{"formula": "a (001) superlattice of anatase TiO2 and SnO2", "case": "5 and 1 cation planes in turn, stress-free, space group I-4m2", "xc": "r²SCAN+rVV10", "remark": "not checked against measurements", "⟨Ti–X⟩ bond length [Å]": 1.952, "shortest Ti bond length [Å]": 1.938, "effective number of neighbours coordinating titanium": 6, "maximum displacement of titanium atoms from their ideal sites [Å]": 0.15, "⟨Sn–X⟩ bond length [Å]": 2.022, "shortest Sn bond length [Å]": 1.986}